First-principles data

formula, space group, theory, Ni 3d PDOS per atom integrated over occupied states, occupied Ni 3d band center relative to the Fermi level [eV], In 5s PDOS per atom integrated over occupied states, occupied In 5s band center relative to the Fermi level [eV], In 5p PDOS per atom integrated over occupied states, occupied In 5p band center relative to the Fermi level [eV]
Mg₃Ni₂In, Fd3̄m, r²SCAN, 9.0, -1.54, 1.5, -6.26, 3.0, -3.31